With rev-vdW-DF2, we obtain for the surface reaction SiI2OCH3(a) → CH3O(a) + SiI2(a) on ZrSi2(021) terminated by Si (cell with c < a < b) (remark: not checked against measurements) a reaction energy E_rxn, non-interacting separate adsorbates of -0.38 eV. With rev-vdW-DF2, we obtain for the reaction Ni(tmeda)* → Ni* + tmeda* on Si-terminated NiSi2(111) precovered with 5.2 Cl per nm² (1.15 nm² cell, tmeda: tetramethylethylenediamine) (remark: this method puts whole depositions too far uphill) a reaction energy E_rxn, non-interacting separate adsorbates of 0.12 eV. Calculations on the reaction O-H* + O-GaMe2* → (O)2GaMe* + CH4 (later ligand exchange; following O-H* + GaMe3 → O-GaMe2* + CH4; the grafted Ga is bonded to one O and one OH of the surface) on hydroxylated monoclinic HfO2(-111), with 2.3 terminal OH and 2.3 bridging OH per nm² (1.31 nm² cell) with HSE06-D3(BJ)//r2SCAN+rVV10 (remark: not checked against measurements) yield an energy of the separated products relative to the initial state of 0.70 eV, an energy of reaction to the adsorbed products, without desorption of 0.41 eV and an E_des of the gas-phase product of 0.28 eV. Calculations on the etch step (*Ge)(*GeF)2GeF + H(g) → (*GeF)2GeHF + *Ge• (H• breaking the Ge-Ge back bond) on Ge(110) capped by a monolayer of F, one on each topmost Ge (1.36 nm² surface cell) with HSE06-D3(BJ)//r2SCAN+rVV10 with a ωB97M-V cluster correction (remark: not checked against measurements) yield a reaction energy relative to the separated reactants of -1.32 eV. Calculations on the reaction CO2* → CO* + O* on Ru/Si-terminated CsCl-type RuSi(110) precovered with 12.3 O per nm² (0.97 nm² cell) with RPBE//rev-vdW-DF2 (remark: not checked against measurements; the surface itself rearranges; the layer rearranges into a lower form than its reference; the layer rearranges into a higher form than its reference, and a lower one may exist; the layer has a lower arrangement that the search missed; the search may have missed a lower arrangement of the layer; may include a further rebuilding of the surface) yield a reaction energy E_rxn, non-interacting separate adsorbates of 0.03 eV. With r2SCAN+rVV10//rev-vdW-DF2, we obtain for the reaction MoF6* + SiI3* → MoF5* + SiFI3* on Si-terminated hexagonal MoSi2(10-11) (remark: this method puts whole depositions too far uphill; the surface itself rearranges; an adsorbate has partly split) a reaction energy E_rxn, non-interacting separate adsorbates of 0.08 eV. Calculations on AlH(CH3)2* → AlH(CH3)* + CH3* over NiAl(110) terminated by Al and Ni, CH3 precoverage 7.5 nm⁻² (surface cell area 0.94 nm²) with RPBE//rev-vdW-DF2 (remark: this method puts whole depositions too far uphill; the layer rearranges into a lower form than its reference; an adsorbed state may be short-lived) yield a reaction energy E_rxn, non-interacting separate adsorbates of -0.28 eV. Calculations on the elementary step Al(CH3)2I* → Al(CH3)I* + CH3* over Al/Cu-terminated η2-CuAl(001) with lattice axes ordered b < c < a with rev-vdW-DF2 (remark: this method puts whole depositions too far uphill) yield a reaction energy E_rxn, non-interacting separate adsorbates of -0.08 eV. Calculations on the etch step (*N)3Si(NH2) + HCl(g) → (*N)2SiCl(NH2) + *NH (HCl breaking the Si-N back bond) on amorphous Si3N4 with 4.3 NH2 and 4.3 NH per nm² (Si site with initial Si–N bond lengths of 1.73, 1.73, 1.79 and 1.79 Å, cell area 1.16 nm²) with rev-vdW-DF2//r2SCAN+rVV10 (remark: not checked against measurements; one patch of a glass that a learned potential made; one site of one small amorphous model; the surface is metastable, as it has a lower form) yield a reaction energy relative to the separated reactants, at the most favorable site found of -1.30 eV. With optB88-vdW//rev-vdW-DF2, we obtain for the reaction PtO(Cp)* → PtO* + (Cp)* on Pt(111) (remark: this method puts whole depositions too far uphill; an adsorbate's ring lies on the surface, and has nearly left its metal) a reaction energy E_rxn, non-interacting separate adsorbates of -0.30 eV. Calculations on the elementary step H2O* → OH* + H* on C6H6-covered Mo(110) with 1.7 preadsorbed C6H6 per nm² (surface cell area 1.75 nm²) with rev-vdW-DF2 (remark: not checked against measurements) yield a reaction energy E_rxn, non-interacting separate adsorbates of -1.38 eV. Calculations on the ligand transfer F* + HCOOH → HCOO* + HF, which hands HCOO to a top Zr atom (originally bonded to 6 F) on β-ZrF4 (-111) facet (1.80 nm² surface cell) with r2SCAN+rVV10 (remark: not checked against measurements; the product has a lower form) yield a reaction energy ΔE = E(separated products) − E(separated reactants) of 0.64 eV and a desorption energy of the volatile product of 0.38 eV. Calculations on the step CH3CH2I* → CH3CHI* + H* on DMBD-precovered Ru(0001) (1.3 DMBD/nm²) (1.59 nm² cell, dmbd: 2,3-dimethylbutadiene) with RPBE//rev-vdW-DF2 (remark: not checked against measurements) yield a reaction energy E_rxn, non-interacting separate adsorbates of 1.67 eV. With r2SCAN+rVV10, we obtain for the ligand transfer F* + Si(CH3)4 → CH3* + SiF(CH3)3, which hands CH3 to a top Ga atom (originally bonded to 3 N and 3 F) on (0001) surface of GaN with an F : top-Ga ratio of 3 : 4 (1.40 nm² surface cell) (remark: not checked against measurements; other bonds change too; the polar slab has an unscreened field) a reaction energy ΔE = E(separated products) − E(separated reactants) of -0.74 eV and a desorption energy of the volatile product of 0.94 eV. Calculations on the reaction Si-O + H2S → Si-SH + H-O of one molecule with one Si-O bond in carbon-doped oxide (SiCOH) with one CH3 for every three Si (amorphous Si30C10O55H30 model) (one 1.63 Å bond chosen for a low-energy final state, first coordination shell 3 O + 1 C around the attacked Si and 2 Si around the leaving O, whose bond angle is 151°) with r2SCAN+rVV10 (remark: this method missed its lab check on reaction energies; the glass is a bond-switching model) yield a ΔE_r with respect to the isolated gas molecule and the empty glass host (exothermic if < 0) of -0.02 eV. Calculations on the reaction Si(CH3)2(N(CH3)2)* → Si(CH3)(N(CH3)2)* + CH3* on W(110) with rev-vdW-DF2 (remark: not checked against measurements) yield a reaction energy E_rxn, non-interacting separate adsorbates of -0.57 eV.